DFT results

Ru<sub>3</sub>CN<sub>2</sub> [Amm2]; PBEsol; formation energy: 0.6 eV/atom
Na2Al2S3Se [C2]; r²SCAN; formation energy: -1.4 eV/atom
Sn3Ge3Si4 [R3m]; PET-OMat-S (machine-learned potential); formation energy: 0.1 eV/atom
HfZrTiS6 [R3]; rVV10; formation energy: -1.6 eV/atom